{"formula": "SrCuIn3", "sg": "I4mm", "xc": "MACE-MPA-0 (machine-learned potential)", "remark": "without LO-TO splitting", "top zone-centre optical mode [1/cm]": 180}
{"formula": "CaZrO3", "sg": "No. 148", "xc": "rigid-ion Morse (force field)", "remark": "without LO-TO splitting", "top zone-centre optical mode [1/cm]": 760}